{"formula": "SrPdCd2", "sg": "Cmcm", "xc": "r2SCAN meta-GGA", "dω/dP of the highest-frequency phonon [cm-1/GPa]": 6.3, "−d ln ω_max/d ln V": 2.10, "minimum Grüneisen coefficient of vibrational modes with wavenumbers of at least 50 cm-1": 0.8, "K [GPa]": 48}